Crystal	Symmetry	Method	Volume per atom [Å3/atom]
tetragonal ordered MnFe2Mg0.5Zn0.5N	I4/mmm	DFT-r2SCAN	12